{"compound": "In₆AsSb₅", "space_group": "P1, no. 1", "system": "cadmium on the indium site (Cd(In)) (site 3 of 6), site fraction 1/18", "method": "r²SCAN", "computed HOMO-LUMO gap [eV]": 0.000}
{"compound": "K₄Na₂AsBi", "space_group": "P6̄m2, no. 187", "system": "selenium on the arsenic site (Se(As)), site fraction 1/4", "method": "SOGGA", "computed HOMO-LUMO gap [eV]": 0.000}
{"compound": "Ta₂NbVN₄", "space_group": "P6̄m2, no. 187", "system": "manganese on the vanadium site (Mn(V)), site fraction 1/4", "method": "r²SCAN+rVV10", "remark": "doubtful: the moment doesn't fit the electron count, so bands are partly filled on this k-mesh", "computed HOMO-LUMO gap [eV]": 0.000}
{"compound": "Cd₂HgZn₃Se₆", "space_group": "P3m1, no. 156", "system": "neutral hydrogen at an interstitial site (Hᵢ), supercell size: 36 atoms", "method": "LDA", "remark": "doubtful: the moment doesn't fit the electron count, so bands are partly filled on this k-mesh", "computed HOMO-LUMO gap [eV]": 0.000}
{"compound": "W₂VReS₈", "space_group": "Pmm2, no. 25", "system": "neutral sulfur self-interstitial (Sᵢ), supercell size: 24 atoms", "method": "r²SCAN+D3(BJ)", "remark": "doubtful: the cells may differ in a second way, such as a distortion that only some of them made, so their differences needn't come from the stated change", "computed HOMO-LUMO gap [eV]": 0.101}
{"compound": "zinc-blende HgSe", "space_group": "F-43m", "system": "Hf substituting for Hg, 1 in 16", "method": "r²SCAN+D3(BJ)-ATM", "computed HOMO-LUMO gap [eV]": 0.000}
{"compound": "ZrSe2", "space_group": "P63mc", "system": "Sb substituting for Se (site 2 of 2), 1 in 16", "method": "HSE06+D3(BJ)", "computed HOMO-LUMO gap [eV]": 0.000}
{"compound": "Ga₂AlN₃", "space_group": "P4̄m2, no. 115", "system": "neutral nitrogen monovacancy (V(N)) (site 2 of 3), supercell size: 48 atoms", "method": "HSE06", "computed HOMO-LUMO gap [eV]": 0.000}
{"compound": "Zr₃Ni₄Sb₂As₂", "space_group": "Fmm2, no. 42", "system": "neutral nickel-on-zirconium antisite defect (Ni(Zr)) (10-fold site), supercell size: 33 atoms", "method": "PBEsol", "remark": "doubtful: it relaxed to a cell whose proportions differ from the given one's by over 8%", "computed HOMO-LUMO gap [eV]": 0.000}
{"compound": "stannite CZGS", "space_group": "I4̄2m, no. 121", "system": "iridium on the zinc site (Ir(Zn)), site fraction 1/4", "method": "vdW-DF3-opt2", "computed HOMO-LUMO gap [eV]": 0.000}
{"compound": "1T-titanium(IV) sulfide", "space_group": "P3̄m1, no. 164", "system": "tungsten on the titanium site (W(Ti)), site fraction 1/9", "method": "HSE06", "computed HOMO-LUMO gap [eV]": 0.000}
{"compound": "Sn₃GeSi₆", "space_group": "R3m, no. 160", "method": "SG4", "computed HOMO-LUMO gap [eV]": 0.000}